First-principles data

amorphous InGaZnO4 (cooled at 270 K/ps), H atom (neighbours Zn at 1.62 Å (which has 3 O), Zn at 1.65 Å (2 O); nearest O at 2.71 and 2.84 Å) at an O vacancy holding two H (charge 0; as two H on metals; the missing O was bonded to 3 Zn; nearest metals Zn at 1.6 Å, Zn at 2.1 Å, Zn at 2.3 Å, Zn at 3.1 Å and In at 3.7 Å); HSE06 on r²SCAN geometries (remark: such values missed their lab check, which had only other elements; a learned potential made the glass); ²H quadrupole coupling constant C_Q 0.073 MHz; asymmetry parameter of the nuclear quadrupole interaction 0.47